Calculated properties

At the SevenNet-l3i5+D3(BJ) (machine-learned potential) level, orthorhombic tridymite (SiO₂) in C222₁ (+1.6% uniaxial strain along [100]) shows an energy relative to the unstrained cell of 0.656 meV/atom and a uniaxial stress, positive in tension of 0.877 GPa.

According to DFT (PBEsol), In₆As₅N in P31m has a lowest optical phonon at the zone centre (negative if imaginary) of 40.84 cm⁻¹.

At the revPBE level, TiSiC₂ in P3m1 shows a hole mass (harmonic mean over directions) of 0.688 m_e.

At the DFT (PBE) level, InB₄AlSb₆ in Cm shows an energy of formation of 0.4 eV per atom.

According to DFT (PBEsol), Cs₂SeBr₆ in Fm3̄m (+1.2% uniaxial strain along [111]) has a volume of 34 Å³ per atom.

According to DFT (PBE), KH in Fm-3m has a shear modulus (Hill average) of 10.74 GPa, a Young's modulus (Hill average) of 25.75 GPa, an elastic constant C11 of 29.77 GPa, an elastic constant C12 of 6.49 GPa and an elastic constant C44 of 10.18 GPa.

According to DFT (PBE), Co₄HfZrSi₄ in C2/m (+2% biaxial strain in the (100) plane, other dimensions held) has a mean distance to the nearest neighbour of 2.396 Å, a shortest distance from Si to its first shell of neighbours of 2.259 Å and a longest distance from Si to its first shell of neighbours of 2.366 Å.

According to RPBE, rocksalt AgCl in Fm3̄m (+3% biaxial strain in the (110) plane) has an energy relative to the unstrained cell of 4.427 meV/atom and a mean in-plane stress, positive in tension of 0.885 GPa.